DFT results

## Au2Te2Se [C2/m]
WC results
computed energy gap: 0.00 eV

## Pt9AuSn2 [P4/mmm]
PET-OMat-S (machine-learned potential) results
G_Hill: 39.86 GPa
E_VRH: 112.0 GPa
elastic stiffness c11: 226.3 GPa
elastic stiffness c12: 182.0 GPa
elastic stiffness c13: 178.3 GPa
elastic stiffness c33: 232.8 GPa

## Fe3Pt2Ni [C2/m], at 6 GPa
HSE06 results
average volume per atom: 13.2 Å3/atom

## LaPtGe2Si [I4mm]
rev-vdW-DF2 results
elastic stiffness c33: 147.7 GPa
elastic stiffness c44: 48.22 GPa
isotropic Poisson ratio (VRH): 0.312
polycrystalline P-wave velocity: 4.340 km s⁻¹
transverse sound velocity vt of the polycrystalline aggregate: 2.268 km s⁻¹
θD^el: 277.6 K